DFT results

1. TaGe₉ (Cmcm): r2SCAN V/N 21.9 Å³/atom
2. BaSn₂ (P-3m1): r2SCAN modulus of rigidity (G) 22 GPa, Young's modulus E 55 GPa